r2SCAN+rVV10 run on silicon (100)-(2×1) with a single fluorine on each dimer atom, etch step F(g) → F (on its neighbour Si), with the surface's Si-Si parted (the first reaction of F• near the Si-Si dimer bond of (*O)(*Si)(*SiF)SiF; O inserted in one of its back bonds), A = 1.18 nm² per surface cell (remark: its electronic state is in doubt) finished: length of the new Si-F bond in the product = 1.62 Å
r2SCAN+rVV10 run on amorphous Si₂N₂O terminated with 1.7 NH₂, 3.4 OH and 3.4 NH groups per nm², etch step (*NH)2(*O)SiF + HF(g) + HF(g) → (*NH)2SiF2 + *OH + HF(g) (HF breaking the Si-O back bond, with a second HF as the proton's relay), Si site with initial bond lengths Si–F 1.59 Å, Si–O 1.64 Å, Si–N 1.69 and 1.71 Å, 1.64 Å bond cleaved, 1.18 nm² cell (remark: its edge-sharing tetrahedra may be unusually reactive; one patch of a glass that a learned potential made; one site of one small amorphous model; the surface is metastable, as it has a lower form) finished: length of the new Si-F bond in the product = 1.58 Å, length of the new O-H bond in the product = 0.98 Å